Calculated properties

BaLaMnNbO6 (P1), at 300 K | r2SCAN+U | third-order anharmonic force in classically sampled thermal configurations as a percent of the harmonic force 15 | 4ph percentage of the scattering rate of heat-carrying modes 6 | coherence contribution to lattice thermal conductivity in percent 16